## monoclinic HfO2 in P21/c, interstitial Ir, charge +2, spin 1/2, about Ci symmetry, nucleus: O with 4 Hf at 2.19 to 2.28 Å, 2.64 Å from the atom with the most spin, mean of 2 alike
PBEsol on HSE06 geometries results
remark: the sign means little, as η is near 1
oxygen-17 quadrupole coupling constant (QCC): -1.95 MHz